DFT results

According to r²SCAN on HSE06 geometries, the C_{B}–Mg_{B} center in cubic BN (F-43m) (charge -1, spin 1/2, about C1 symmetry, nucleus: N with 1 C at 1.40 Å, 2 B at 1.50 to 1.54 Å and 1 Mg at 1.84 Å, 1.4 Å from the atom with the most spin) (remark: this charge is never the stable one; in a test radical the isotropic part was over 25% off the all-electron value) has a ¹⁴N Fermi contact hyperfine constant of -6.03 MHz and a dipolar hyperfine coupling T of ¹⁴N (A∥ = A_iso + 2T) of 1.18 MHz.
At the r²SCAN on HSE06 geometries level, the point defect Rh_{Si} in beta-N4Si3 (charge -1, spin 1, about C1 symmetry, nucleus: N with 2 Si at 1.66 Å and 1 Rh at 1.99 Å, 1.99 Å from the atom with the most spin) (remark: in a test radical the isotropic part was over 25% off the all-electron value) shows a ¹⁴N Fermi contact hyperfine constant of 8.12 MHz and a dipolar hyperfine coupling T of ¹⁴N (A∥ = A_iso + 2T) of 3.13 MHz.
At the DD-PBE0 on HSE06 geometries level, the F_{N}–Li_{Ga} center in alpha-GaN (charge +1, spin 1/2, about Cs symmetry, nucleus: N with 4 Ga at 1.95 to 1.96 Å, 3.0 Å from the atom with the most spin, mean of 2 alike) shows a ¹⁴N Fermi contact hyperfine constant of 3.34 MHz, a dipolar hyperfine coupling T of ¹⁴N (A∥ = A_iso + 2T) of 2.72 MHz, an e²Qq/h (¹⁴N) of 0.29 MHz and a Voronoi atomic spin population ρ of 0.048 electrons.
According to r²SCAN on HSE06 geometries, the point defect Cr_{Al} in w-AlN (charge 0, spin 3/2, about Cs symmetry, nucleus: N with 3 Al at 1.89 Å and 1 Cr at 1.97 Å, 1.97 Å from the atom with the most spin) (remark: in a test radical the isotropic part was over 25% off the all-electron value) has a ¹⁴N Fermi contact hyperfine constant of -1.78 MHz and a dipolar hyperfine coupling T of ¹⁴N (A∥ = A_iso + 2T) of -0.79 MHz.
At the r²SCAN on HSE06 geometries level, the N_{O}–N_{O} center in rutile GeO2 (P42/mnm) (charge -1, spin 1/2, about C1 symmetry, nucleus: N with 3 Ge at 1.82 to 1.83 Å, part of the defect, 2.7 Å from the atom with the most spin) (remark: in a test radical the isotropic part was over 25% off the all-electron value) shows a ¹⁴N Fermi contact hyperfine constant of 11.9 MHz and a dipolar hyperfine coupling T of ¹⁴N (A∥ = A_iso + 2T) of 6.69 MHz.
At the HSE level, the F_{O}–N_{O} center in anatase O2Ti (I41/amd) (charge +1, spin 1/2, about Cs symmetry, nucleus: N with 3 Ti at 2.00 to 2.05 Å, part of the defect and with the most spin) (remark: this charge is never the stable one) shows a ¹⁴N Fermi contact hyperfine constant of 21.1 MHz, a dipolar hyperfine coupling T of ¹⁴N (A∥ = A_iso + 2T) of 36.6 MHz, an e²Qq/h (¹⁴N) of 5.66 MHz, a η_EFG of 0.17, a Voronoi atomic spin population ρ of 0.857 electrons and a net s-electron spin within the atom's projector augmented-wave sphere of 0.018 electrons.
According to PBEsol on HSE06 geometries, the N_{O}–W_{In} center in monoclinic GaInO4Zn (P2/m) (Ga and Zn ordered in rows, charge +1, spin 1/2, on the In site with 6 O at a mean 2.19 Å and the O site with 1 Ga and 3 In at a mean 2.15 Å, about Cs symmetry, nucleus: N with 1 W at 1.80 Å, 1 Ga at 2.04 Å and 2 In at 2.37 Å, part of the defect, 1.8 Å from the atom with the most spin) (remark: sensitive to the k-mesh) has a ¹⁴N Fermi contact hyperfine constant of 0.12 MHz, a dipolar hyperfine coupling T of ¹⁴N (A∥ = A_iso + 2T) of 1.02 MHz, an e²Qq/h (¹⁴N) of -2.04 MHz and a Voronoi atomic spin population ρ of -0.018 electrons.
At the PBEsol on HSE06 geometries level, the Al_{Si}–B_{Si} center in sinoite (N2OSi2) (charge +1, spin 3/2, about C1 symmetry, nucleus: N with 1 B at 1.66 Å and 2 Si at 1.81 to 1.82 Å, 2.58 Å from the atom with the most spin) shows a ¹⁴N Fermi contact hyperfine constant of 5.63 MHz, a dipolar hyperfine coupling T of ¹⁴N (A∥ = A_iso + 2T) of 8.12 MHz, an e²Qq/h (¹⁴N) of 1.53 MHz and a Voronoi atomic spin population ρ of 0.540 electrons.